Calculated properties

According to r2SCAN, interstitial Pt (Pt$_{i}$) diffusion in zircon (ZrSiO$_4$) (path: the lowest for long-range travel along one line, charge 0) (remark: a rival form or path lies close; not checked against measurements) has a migration barrier at a hydrostatic volumetric strain of -1.5% of 0.803 eV, a migration barrier at a hydrostatic volumetric strain of +1.5% of 0.712 eV, a hopping barrier for (001) biaxial strain of -2% of 0.876 eV, a hopping barrier for (001) biaxial strain of +2% of 0.605 eV, a minimum hopping barrier among orientations at ε = -1% under uniaxial stress σ ∥ [100] of 0.834 eV and a minimum hopping barrier among orientations at ε = +1% under uniaxial stress σ ∥ [100] of 0.750 eV.
At the r2SCAN level, interstitial P (P$_{i}$) diffusion in sinoite (Si$_2$N$_2$O) (path: the lowest for long-range travel along one line, charge +1) (remark: not checked against measurements) shows a migration barrier at a hydrostatic volumetric strain of -1.5% of 0.929 eV, a migration barrier at a hydrostatic volumetric strain of +1.5% of 0.964 eV, a hopping barrier for (001) biaxial strain of -2% of 0.900 eV, a hopping barrier for (001) biaxial strain of +2% of 0.944 eV, an activation energy for migration with uniaxial stress along [100] giving -1% strain of 0.929 eV and an activation energy for migration with uniaxial stress along [100] giving +1% strain of 0.969 eV.
At the PBEsol level, the Pt–vacancy pair moving on the Ta sublattice in theta-TaN (space group P$\bar{6}$m2, hexagonal) (path: the lowest for long-range travel within one plane) (remark: a rival form or path lies close; a doubtful electronic state; not checked against measurements) shows a migration barrier at a hydrostatic volumetric strain of -1.5% of 3.649 eV, a migration barrier at a hydrostatic volumetric strain of +1.5% of 3.470 eV, a hopping barrier for (001) biaxial strain of -2% of 3.837 eV, a hopping barrier for (001) biaxial strain of +2% of 3.161 eV, a minimum hopping barrier among orientations at ε = -1% under uniaxial stress σ ∥ [100] of 3.539 eV and a minimum hopping barrier among orientations at ε = +1% under uniaxial stress σ ∥ [100] of 3.470 eV.
At the PBEsol level, the Au–vacancy pair moving on the Ta sublattice in rock-salt TaC (path: the lowest for long-range travel) (remark: a rival form or path lies close; not checked against measurements) shows a migration barrier at a hydrostatic volumetric strain of -1.5% of 4.157 eV, a migration barrier at a hydrostatic volumetric strain of +1.5% of 3.910 eV, a diffusion barrier with -2% equibiaxial strain applied in the (001) plane (most favourable orientation) of 4.252 eV, a minimum hopping barrier among orientations at ε = -1% under uniaxial stress σ ∥ [100] of 4.068 eV and a minimum hopping barrier among orientations at ε = +1% under uniaxial stress σ ∥ [100] of 3.987 eV.
According to r2SCAN, B migration by the interstitial mechanism in alpha-quartz GeO2 (space group P3121) (path: the lowest for long-range travel along one line, charge +3) (remark: depends on the cell's size; a rival form or path lies close; not checked against measurements) has a migration barrier at a hydrostatic volumetric strain of -1.5% of 0.676 eV, a migration barrier at a hydrostatic volumetric strain of +1.5% of 0.689 eV, a hopping barrier for (001) biaxial strain of -2% of 0.583 eV, a hopping barrier for (001) biaxial strain of +2% of 0.770 eV, a minimum hopping barrier among orientations at ε = -1% under uniaxial stress σ ∥ [100] of 0.657 eV and a minimum hopping barrier among orientations at ε = +1% under uniaxial stress σ ∥ [100] of 0.699 eV.
At the r2SCAN level, the S–vacancy pair moving on the O sublattice in anatase TiO$_2$ (path: the lowest for long-range travel, charge +2) (remark: a rival form or path lies close; not checked against measurements) shows a migration barrier at a hydrostatic volumetric strain of -1.5% of 2.078 eV, a migration barrier at a hydrostatic volumetric strain of +1.5% of 1.938 eV, a hopping barrier for (001) biaxial strain of -2% of 1.878 eV, a hopping barrier for (001) biaxial strain of +2% of 2.050 eV, a minimum hopping barrier among orientations at ε = -1% under uniaxial stress σ ∥ [100] of 1.933 eV and a minimum hopping barrier among orientations at ε = +1% under uniaxial stress σ ∥ [100] of 1.990 eV.
According to r2SCAN, Au migration by the interstitial mechanism in BN (space group F-43m) (path: the lowest for long-range travel, charge -1) (remark: a rival form or path lies close; not checked against measurements) has a migration barrier at a hydrostatic volumetric strain of -1.5% of 5.624 eV, a migration barrier at a hydrostatic volumetric strain of +1.5% of 5.420 eV, a diffusion barrier with -2% equibiaxial strain applied in the (001) plane (most favourable orientation) of 6.067 eV, a diffusion barrier with +2% equibiaxial strain applied in the (001) plane (most favourable orientation) of 5.367 eV, a minimum hopping barrier among orientations at ε = -1% under uniaxial stress σ ∥ [110] of 5.659 eV and a minimum hopping barrier among orientations at ε = +1% under uniaxial stress σ ∥ [110] of 5.452 eV.
At the r2SCAN level, interstitial vanadium diffusion in cubic Y$_2$O$_3$ (space group Ia$\bar{3}$, cubic) (path: the lowest for long-range travel, charge +2) (remark: the supercell may bias an open shell's anisotropy; not checked against measurements) shows a migration barrier at a hydrostatic volumetric strain of -1.5% of 2.479 eV, a migration barrier at a hydrostatic volumetric strain of +1.5% of 2.339 eV, a diffusion barrier with -2% equibiaxial strain applied in the (001) plane (most favourable orientation) of 2.408 eV, a diffusion barrier with +2% equibiaxial strain applied in the (001) plane (most favourable orientation) of 2.227 eV, a minimum hopping barrier among orientations at ε = -1% under uniaxial stress σ ∥ [110] of 2.373 eV and a minimum hopping barrier among orientations at ε = +1% under uniaxial stress σ ∥ [110] of 2.355 eV.